Simulation summary

r2SCAN meta-GGA gives La2Pd4Ga3Sn [P-4m2] an ω_p of 4.22 eV, an rms electron group velocity at E_F of 4.92 ×10⁵ m/s, a resistivity–mean free path product (ρλ) of 14.7 ×10⁻¹⁶ Ω m², a lowest free-carrier plasma energy of 2.98 eV, a largest principal value of ω_p of 4.72 eV and a figure of merit ρλ along the optimal transport axis of 11.6 ×10⁻¹⁶ Ω m².

r2SCAN meta-GGA gives AgZn4Al7 [P-3m1] an ω_p of 8.40 eV, an rms electron group velocity at E_F of 11.4 ×10⁵ m/s, a resistivity–mean free path product (ρλ) of 8.69 ×10⁻¹⁶ Ω m², a lowest free-carrier plasma energy of 7.75 eV, a largest principal value of ω_p of 8.71 eV and a figure of merit ρλ along the optimal transport axis of 8.06 ×10⁻¹⁶ Ω m².

r2SCAN meta-GGA gives Ca2Rh5InAs2 [P4/mbm] an ω_p of 3.18 eV, an rms electron group velocity at E_F of 4.63 ×10⁵ m/s, a resistivity–mean free path product (ρλ) of 23.8 ×10⁻¹⁶ Ω m², a lowest free-carrier plasma energy of 1.78 eV, a largest principal value of ω_p of 4.91 eV and a figure of merit ρλ along the optimal transport axis of 10.6 ×10⁻¹⁶ Ω m².

r²SCAN+U+rVV10 predicts that K₂AgCu₂Cl₆ [C2/m] has an ω_p of 1.43 eV, an rms electron group velocity at E_F of 2.92 ×10⁵ m/s, a resistivity–mean free path product (ρλ) of 71.2 ×10⁻¹⁶ Ω m², a lowest free-carrier plasma energy of 0.18 eV, a largest principal value of ω_p of 2.30 eV and a figure of merit ρλ along the optimal transport axis of 27.5 ×10⁻¹⁶ Ω m².

r2SCAN meta-GGA predicts that Tb5Au2Sb [I4/mcm] has an ω_p of 2.29 eV, an rms electron group velocity at E_F of 2.60 ×10⁵ m/s, a resistivity–mean free path product (ρλ) of 25.9 ×10⁻¹⁶ Ω m², a lowest free-carrier plasma energy of 2.16 eV, a largest principal value of ω_p of 2.55 eV and a figure of merit ρλ along the optimal transport axis of 22.4 ×10⁻¹⁶ Ω m².

r2SCAN meta-GGA gives CaLa₂Zn₄Si₄ [Immm] an ω_p of 2.50 eV, an rms electron group velocity at E_F of 3.41 ×10⁵ m/s, a resistivity–mean free path product (ρλ) of 29.8 ×10⁻¹⁶ Ω m², a lowest free-carrier plasma energy of 1.75 eV, a largest principal value of ω_p of 2.89 eV and a figure of merit ρλ along the optimal transport axis of 22.3 ×10⁻¹⁶ Ω m².

r2SCAN meta-GGA predicts that Sc₃C₂ [R3̄c] has an ω_p of 2.30 eV, an rms electron group velocity at E_F of 2.22 ×10⁵ m/s, a resistivity–mean free path product (ρλ) of 22.4 ×10⁻¹⁶ Ω m², a lowest free-carrier plasma energy of 1.64 eV, a largest principal value of ω_p of 3.24 eV and a figure of merit ρλ along the optimal transport axis of 12.6 ×10⁻¹⁶ Ω m².

r2SCAN meta-GGA predicts that SrCaAl2 [Amm2] has an ω_p of 3.32 eV, an rms electron group velocity at E_F of 4.55 ×10⁵ m/s, a resistivity–mean free path product (ρλ) of 21.4 ×10⁻¹⁶ Ω m², a lowest free-carrier plasma energy of 2.64 eV, a largest principal value of ω_p of 3.63 eV and a figure of merit ρλ along the optimal transport axis of 17.7 ×10⁻¹⁶ Ω m².

r2SCAN meta-GGA predicts that Ru₃PdAl₄ [Pmmm] has an ω_p of 5.22 eV, an rms electron group velocity at E_F of 5.53 ×10⁵ m/s, a resistivity–mean free path product (ρλ) of 12.2 ×10⁻¹⁶ Ω m², a lowest free-carrier plasma energy of 4.66 eV, a largest principal value of ω_p of 5.69 eV and a figure of merit ρλ along the optimal transport axis of 10.8 ×10⁻¹⁶ Ω m².

r2SCAN meta-GGA predicts that IrCu₂ [P3̄m1] has an ω_p of 6.72 eV, an rms electron group velocity at E_F of 5.82 ×10⁵ m/s, a resistivity–mean free path product (ρλ) of 7.84 ×10⁻¹⁶ Ω m², a lowest free-carrier plasma energy of 6.11 eV, a largest principal value of ω_p of 7.01 eV and a figure of merit ρλ along the optimal transport axis of 7.35 ×10⁻¹⁶ Ω m².

r2SCAN meta-GGA gives Y3Mg3NiPt2 [P-62m] an ω_p of 3.29 eV, an rms electron group velocity at E_F of 3.12 ×10⁵ m/s, a resistivity–mean free path product (ρλ) of 16.4 ×10⁻¹⁶ Ω m², a lowest free-carrier plasma energy of 2.62 eV, a largest principal value of ω_p of 4.34 eV and a figure of merit ρλ along the optimal transport axis of 9.31 ×10⁻¹⁶ Ω m².

r2SCAN meta-GGA gives SrPtZnGe₂ [I4̄m2] an ω_p of 5.10 eV, an rms electron group velocity at E_F of 7.79 ×10⁵ m/s, a resistivity–mean free path product (ρλ) of 15.1 ×10⁻¹⁶ Ω m², a lowest free-carrier plasma energy of 4.94 eV, a largest principal value of ω_p of 5.41 eV and a figure of merit ρλ along the optimal transport axis of 13.6 ×10⁻¹⁶ Ω m².

r2SCAN meta-GGA predicts that Co₄InS₈ [F4̄3m] has an ω_p of 1.05 eV, an rms electron group velocity at E_F of 0.91 ×10⁵ m/s, a resistivity–mean free path product (ρλ) of 45.0 ×10⁻¹⁶ Ω m² and a spin polarization of the current of -87 %.

r2SCAN meta-GGA predicts that Mg₃Hf₂NbN₆ [C2/m] has an ω_p of 3.09 eV, an rms electron group velocity at E_F of 4.96 ×10⁵ m/s, a resistivity–mean free path product (ρλ) of 26.7 ×10⁻¹⁶ Ω m², a lowest free-carrier plasma energy of 2.19 eV, a largest principal value of ω_p of 4.01 eV and a figure of merit ρλ along the optimal transport axis of 16.7 ×10⁻¹⁶ Ω m².

r2SCAN meta-GGA predicts that Ba₂Sr [Cm] has an ω_p of 1.34 eV, an rms electron group velocity at E_F of 3.41 ×10⁵ m/s, a resistivity–mean free path product (ρλ) of 101 ×10⁻¹⁶ Ω m², a lowest free-carrier plasma energy of 1.06 eV, a largest principal value of ω_p of 1.74 eV and a figure of merit ρλ along the optimal transport axis of 63.8 ×10⁻¹⁶ Ω m².

r2SCAN meta-GGA predicts that YTi2Pd8 [C2/m] has an ω_p of 2.66 eV, an rms electron group velocity at E_F of 2.84 ×10⁵ m/s, a resistivity–mean free path product (ρλ) of 21.5 ×10⁻¹⁶ Ω m², a lowest free-carrier plasma energy of 2.25 eV, a largest principal value of ω_p of 2.89 eV and a figure of merit ρλ along the optimal transport axis of 18.4 ×10⁻¹⁶ Ω m².

r2SCAN meta-GGA predicts that V₂In [I4/mmm] has an ω_p of 2.76 eV, an rms electron group velocity at E_F of 2.06 ×10⁵ m/s, a resistivity–mean free path product (ρλ) of 13.8 ×10⁻¹⁶ Ω m², a lowest free-carrier plasma energy of 1.20 eV, a largest principal value of ω_p of 3.28 eV and a figure of merit ρλ along the optimal transport axis of 9.92 ×10⁻¹⁶ Ω m².

r2SCAN meta-GGA gives RuPtGa2 [P4/mmm] an ω_p of 4.90 eV, an rms electron group velocity at E_F of 7.29 ×10⁵ m/s, a resistivity–mean free path product (ρλ) of 16.4 ×10⁻¹⁶ Ω m², a lowest free-carrier plasma energy of 4.80 eV, a largest principal value of ω_p of 5.09 eV and a figure of merit ρλ along the optimal transport axis of 15.8 ×10⁻¹⁶ Ω m².

r2SCAN meta-GGA predicts that Sr₂NiIrIn₄ [Amm2] has an ω_p of 3.87 eV, an rms electron group velocity at E_F of 5.35 ×10⁵ m/s, a resistivity–mean free path product (ρλ) of 18.5 ×10⁻¹⁶ Ω m², a lowest free-carrier plasma energy of 3.02 eV, a largest principal value of ω_p of 4.31 eV and a figure of merit ρλ along the optimal transport axis of 15.0 ×10⁻¹⁶ Ω m².

r2SCAN meta-GGA gives Ti₂FeNi [Fm3̄m] an ω_p of 4.44 eV, an rms electron group velocity at E_F of 3.01 ×10⁵ m/s, a resistivity–mean free path product (ρλ) of 8.31 ×10⁻¹⁶ Ω m² and a spin polarization of the current of 32 %.

r2SCAN meta-GGA gives Au₆AlGe [I4/mmm] an ω_p of 6.35 eV, an rms electron group velocity at E_F of 9.68 ×10⁵ m/s, a resistivity–mean free path product (ρλ) of 12.4 ×10⁻¹⁶ Ω m², a lowest free-carrier plasma energy of 5.67 eV, a largest principal value of ω_p of 6.67 eV and a figure of merit ρλ along the optimal transport axis of 11.6 ×10⁻¹⁶ Ω m².

r2SCAN meta-GGA predicts that Ba4PtGa4 [P42/nmc] has an ω_p of 0.68 eV, an rms electron group velocity at E_F of 1.69 ×10⁵ m/s, a resistivity–mean free path product (ρλ) of 199 ×10⁻¹⁶ Ω m², a lowest free-carrier plasma energy of 0.63 eV, a largest principal value of ω_p of 0.70 eV and a figure of merit ρλ along the optimal transport axis of 190 ×10⁻¹⁶ Ω m².

r2SCAN meta-GGA predicts that Sc₂HfRh [Cmcm] has an ω_p of 2.79 eV, an rms electron group velocity at E_F of 2.63 ×10⁵ m/s, a resistivity–mean free path product (ρλ) of 17.4 ×10⁻¹⁶ Ω m², a lowest free-carrier plasma energy of 1.77 eV, a largest principal value of ω_p of 3.81 eV and a figure of merit ρλ along the optimal transport axis of 9.83 ×10⁻¹⁶ Ω m².

r2SCAN meta-GGA gives Ca₂Ni₄Ga₃Sn [P4̄m2] an ω_p of 4.33 eV, an rms electron group velocity at E_F of 4.85 ×10⁵ m/s, a resistivity–mean free path product (ρλ) of 13.4 ×10⁻¹⁶ Ω m², a lowest free-carrier plasma energy of 3.23 eV, a largest principal value of ω_p of 4.78 eV and a figure of merit ρλ along the optimal transport axis of 10.8 ×10⁻¹⁶ Ω m².